Simulation summary

Calculations on the band of the bend of OH bonded to Si (mixed with the Si-O stretch of OH bonded to Si; the lower in wavenumber of 2 such; 3 modes per cell) at the reacting site after the step O-H* + Hf(OiPr)4 → O-Hf(OiPr)3* + iPrOH on SiO2(101) (α-cristobalite, 4.9 single silanols/nm²) (cell area 1.6 nm²) with r2SCAN+rVV10 (remark: not checked against measurements; the product may have lower forms) yield an infrared intensity (per cell, field normal to the surface) of 180 km/mol.